Simulation summary

Formula, System, Functional, Remark, Result
adsorbate-free Co(0001), "Cl atom (bonded to W, and to Co of the surface) of intact adsorbed WCl5, surface concentration Γ = 1.19 nm⁻²", r2SCAN+rVV10, -, bond length Cl-W 2.39 Å; bond length Cl-Co (to the surface) 2.32 Å; height above the adsorbate-free surface's top heavy atom 2.4 Å
adsorbate-free Mo(110), "Cl atom (bonded to W, and to 3 Mo of the surface; one of 2 alike) of intact adsorbed WOCl4, surface concentration Γ = 0.89 nm⁻²", r2SCAN+rVV10, "partly dissociated, with a bond stretched by over 18%; at best metastable, as a reacted form is lower", bond length Cl-W 2.55 Å; shortest bond length Cl-Mo (to the surface) 2.60 Å; longest bond length Cl-Mo (to the surface) 2.75 Å; height above the adsorbate-free surface's top heavy atom 2.2 Å
Ru(0001) slab with an ordered (2×2) overlayer of O adatoms in threefold hcp positions (¼ monolayer), "Cl atom (bonded to W; one of 2 alike) of intact adsorbed WOCl4, surface concentration Γ = 0.99 nm⁻²", r2SCAN+rVV10, "at best metastable, as a reacted form is lower", bond length Cl-W 2.30 Å; height above the adsorbate-free surface's top heavy atom 2.6 Å